| Compound | Space group | System | Theory | QTAIM charge of a single O atom 5.3 Å away from the defect centre [e] |
|---|---|---|---|---|
| monoclinic HfO2 | P21/c | S on O's site next to Sn on Hf's site, charge -2, on the O site with 3 Hf at 2.04 to 2.14 Å | r2SCAN meta-GGA | -1.29 |